crystal & symmetry & theory & atomic volume [Å^3/atom] \\
\hline
SrPt$_2$SiGe & I4mm, no. 107 & PBEsol & 19 \\